crystal & case & theory & remark & result \\
\hline
tetragonal polymorph of ZrO2 (P42/nmc) with 3.12% of its cation sites taken by Al and 3.12% by Ta & zero pressure, one Zr30AlTaO64 SQS & HSE06 on r2SCAN+rVV10 geometries & not checked against measurements & calculated Eg (counting any defect levels) 5.49 eV \\
antipolar orthorhombic (Pbca) ZrO2 with Ga on 3.12% of the cation sites, Sc on 3.12% of the cation sites and compensating vacancies on 1.56% of the O sites & stress-free, one quasi-random Zr30GaScO63 cell & r2SCAN+rVV10 & not checked against measurements & calculated Eg (counting any defect levels) 4.12 eV \\
Gd-doped rocksalt Al0.83Sc0.17N with 8.33% of the cation sites substituted & zero pressure, one Al36Sc8Gd4N48 SQS & DFT-LDA & the same calculation in HSE06 missed its lab check; 4f levels left out & calculated Eg (counting any defect levels) 1.15 eV \\
tetragonal (P42/nmc) ZrO2 with Y on 12.5% of the cation sites and compensating vacancies on 3.12% of the O sites, with the dopants filling adjacent cation planes in turn, normal to the polar phase's a axis & Zr28Y4O62 cell at its equilibrium lattice parameters & r2SCAN meta-GGA & not checked against measurements; the tetragonal cell is distorted, and is tetragonal only on average & calculated Eg (counting any defect levels) 4.42 eV \\
polar orthorhombic ZrO2 with Ce substituting for 6.25% of the cations & (001) thin film under +1% biaxial strain, one quasirandom Zr30Ce2O64 supercell & r2SCAN meta-GGA & not checked against measurements & calculated Eg (counting any defect levels) 2.28 eV \\
perovskite SrTiO3 with 3 Hf for Ti in 8 formula units & one quasi-random cell, stress-free, space group P1 & HSE06 on r2SCAN+rVV10 geometries & not checked against measurements & calculated Eg 3.88 eV \\
ZrO2:(Y,Ta) in the polar Pca2₁ phase, on 6.25% and 6.25% of cation sites respectively & uniform cation-plane-crossing switching path through Pbcm (oxygen crosses), (001) film, ε_biax = 0%, one quasirandom Zr28Y2Ta2O64 cell & HSE06 on r2SCAN+rVV10 geometries & - & calculated Eg (at the transition state) 5.26 eV \\
ZrO2:(Zn,W) in the polar Pca2₁ phase, on 3.12% and 3.12% of cation sites respectively & zero pressure, one Zr30ZnWO64 SQS & r2SCAN+rVV10 & not checked against measurements & calculated Eg (counting any defect levels) 2.86 eV \\
hexagonal wurtzite AlN with 4.17% anion-site P doping & Al48P2N46 cell at its equilibrium lattice parameters & HSE06 hybrid DFT & this method missed its lab check & calculated Eg (counting any defect levels) 4.71 eV \\
w-AlN:B with B at 16.7% of cation sites & (0001) thin film under +1% biaxial strain, one quasirandom Al40B8N48 supercell & HSE06 on r2SCAN+rVV10 geometries & this method missed its lab check & calculated Eg (counting any defect levels) 5.59 eV \\
anatase polymorph of TiO2 with 1 O-site vacancy and substitution of 2 Ti by In per 16 formula units & unstressed, most stable arrangement identified, Pm space group & DFT (PBEsol) & not checked against measurements & calculated Eg 2.26 eV \\
Zn and Ti co-doped wurtzite GaN (8.33% and 8.33% of cation sites, respectively) & stress-free, single Ga40Zn4Ti4N48 special quasirandom structure, lowest-barrier path found without constraints for polarization reversal in 48 formula units & HSE06 on r2SCAN+rVV10 geometries & - & calculated Eg (at the transition state) 2.84 eV \\
bulk t-BaTiO3 (P4mm) & at -3% biaxial strain in its (001) plane & HSE06 on r2SCAN+rVV10 geometries & not checked against measurements & calculated Eg 3.45 eV \\
parallel bilayer of boron phosphide on WS2 in AbA Ca stacking & site order bottom to top, uppercase = anion, coherently strained layers & HSE06 on r2SCAN+rVV10 geometries & not checked against measurements & calculated Eg 1.34 eV \\
tetragonal (P42/nmc) ZrO2 with Y on 6.25% of the cation sites and compensating vacancies on 1.56% of the O sites & clamped to the polar phase's (001) plane at -2% biaxial strain, in its own lowest orientation, one quasi-random Zr30Y2O63 cell & r2SCAN meta-GGA & not checked against measurements & calculated Eg (counting any defect levels) 4.49 eV \\
orthorhombic Pca2_1 HfO2 with La and Ce on 6.25% and 3.12% of the cation sites and compensating V_O on 1.56% of the O sites & zero pressure, one Hf29La2CeO63 SQS & HSE06 on r2SCAN+rVV10 geometries & not checked against measurements & calculated Eg (counting any defect levels) 3.98 eV \\
cation–anion codoped Pca2₁ HfO2 (V on 3.12% of cation sites, N on 1.56% of anion sites) & zero pressure, one Hf31VO63N SQS & r2SCAN+rVV10 & not checked against measurements & calculated Eg (counting any defect levels) 2.37 eV \\
polar Pca2₁ orthorhombic ZrO2 & (001)-oriented film under +1% epitaxial (biaxial) strain, coherent switching by the shift-across (SA) path through Pbcm & HSE06 on r2SCAN+rVV10 geometries & - & calculated Eg (at the transition state) 5.38 eV \\
Al-doped, O-deficient tetragonal HfO2 (P42/nmc) with Al on 6.25% of cation sites and compensating vacancies on 1.56% of O sites & polar-phase (111) in-plane lattice, ε∥ = +3%, this phase in its lowest-energy epitaxial orientation, single quasirandom Hf30Al2O63 supercell & HSE06 on r2SCAN+rVV10 geometries & not checked against measurements; the tetragonal cell is distorted, and is tetragonal only on average & calculated Eg (counting any defect levels) 5.97 eV \\
polar orthorhombic ZrO2 (No. 29) with Al on 12.5% of cation sites, filling adjacent cation planes perpendicular to the b axis one after another, and compensating vacancies on 3.12% of O sites & Zr28Al4O62 cell at its equilibrium lattice parameters & r2SCAN+rVV10 & not checked against measurements; the polar phase is strongly distorted & calculated Eg (counting any defect levels) 4.14 eV \\
tetragonal polymorph of ZrO2 (P42/nmc) with 9.38% of its cation sites taken by Sc and 9.38% by V & zero pressure, one Zr26Sc3V3O64 SQS & r2SCAN meta-GGA & not checked against measurements & calculated Eg (counting any defect levels) 2.58 eV \\
anatase-type TiO2 with Ti-site co-doping by 2 Sc and 1 Mo per 16 formula units & most stable of the configurations tested, unstressed P-4m2 structure & DD-PBE0 on r2SCAN+rVV10 geometries & not checked against measurements & calculated Eg 3.54 eV \\
rutile TiO2 & (001)-oriented film under -2% biaxial strain, space group P42/mnm & DD-PBE0 on r2SCAN+rVV10 geometries & not checked against measurements & calculated Eg 3.02 eV \\
single layer of SnS-type SnS & strained by -2% along zigzag and clamped along armchair, atoms relaxed from a polar structure & r2SCAN meta-GGA & not checked against measurements & calculated Eg 1.80 eV \\
Cr-doped rocksalt AlN with 33.3% of the cation sites substituted & zero pressure, one Al32Cr16N48 SQS & HSE06 on r2SCAN+rVV10 geometries & this method missed its lab check; an electronic state is unsure & calculated Eg (counting any defect levels) 2.32 eV \\
wurtzite GaN with In on 25% of the cation sites & stress-free, one quasi-random Ga36In12N48 cell, lowest unconstrained path found for polarization reversal in 48 formula units & HSE06 on r2SCAN+rVV10 geometries & - & calculated Eg (at the transition state) 2.27 eV \\
monoclinic (P21/c) Hf0.5Zr0.5O2 with Al on 12.5% and Ge on 6.25% of cation sites and compensating vacancies on 3.12% of O sites & zero pressure, one Hf13Zr13Al4Ge2O62 SQS & HSE06 on r2SCAN+rVV10 geometries & not checked against measurements & calculated Eg (counting any defect levels) 5.04 eV \\
orthorhombic Pca2_1 HfO2 with La and Sc on 3.12% and 3.12% of the cation sites and compensating V_O on 1.56% of the O sites & zero pressure, one Hf30LaScO63 SQS & r2SCAN+rVV10 & not checked against measurements & calculated Eg (counting any defect levels) 3.96 eV \\
layered hexagonal AlN alloyed with Zn and Ti (25% and 25% of the cation sublattice, respectively), flat layers imposed & zero pressure, one Al24Zn12Ti12N48 SQS & HSE06 on r2SCAN+rVV10 geometries & this method missed its lab check & calculated Eg (counting any defect levels) 1.52 eV \\
w-ZnO:Mg with Mg at 8.33% of cation sites & stress-free, single Zn44Mg4O48 special quasirandom structure, lowest-barrier path found without constraints for polarization reversal in 48 formula units & HSE06 on r2SCAN+rVV10 geometries & - & calculated Eg (at the transition state) 2.77 eV \\
Na and Al co-doped wurtzite ZnO (16.7% and 16.7% of cation sites, respectively) & zero pressure, one Zn32Na8Al8O48 SQS & r2SCAN+rVV10 & the same calculation in HSE06 missed its lab check & calculated Eg (counting any defect levels) 1.07 eV \\
wurtzite ZnO with Ca on 25% of the cation sites & (0001) film at +1% biaxial strain, one quasi-random Zn36Ca12O48 cell & HSE06 on r2SCAN+rVV10 geometries & this method missed its lab check & calculated Eg (counting any defect levels) 3.12 eV \\